First-principles data

PET-MAD-S 1.6 (machine-learned potential) gives Gaᵢ⁰ in monoclinic Al₅As₇Ga₃P [#6] (vs. pure elements, 32 atoms/cell) a defect formation energy of 2.56 eV.
DFT (PBEsol) gives Pt_Ni⁰ in trigonal Co₂Fe₂NiPt [#156] (vs. pure elements, 36 atoms/cell) a defect formation energy of 0.24 eV.
DFT (r2SCAN) gives orthorhombic Al₆Ir₅ (001) [#71] (6.3 Å thick film) a work function of 4.82 eV.
DFT (PBEsol) gives Lu_Cr in C11b AlCr₂ [#139] (substituted fraction x = 1/18) a density of states within about 0.4 eV of the Fermi level of 0.793 states/eV per atom.
HSE06+D3 gives a sheet of rhombohedral PbTe₂Zn [#160] (number of layers: 1) (remark: doubtful) an ionization energy of 5.93 eV.
DFT (r2SCAN) gives Se_O (next to 1 Ge and 1 Hf) in trigonal Ge₂HfO₉Sr₃ [#164] (substituted fraction x = 1/27) a substitution energy of 5.99 eV.
PET-OMAD-S (machine-learned potential) gives a neutral Te vacancy in Nb2Se3Te [P-6m2] (36-atom cell, from the pure elements) (remark: doubtful: it includes the strain energy of another functional's geometry) a defect formation energy of 1.37 eV.
hybrid DFT (HSE06) predicts that Cd substituting for Zn (4-fold site) in Ca2Zn3GaGe4 [C222] (1 in 9) has a substitution energy of 0.30 eV.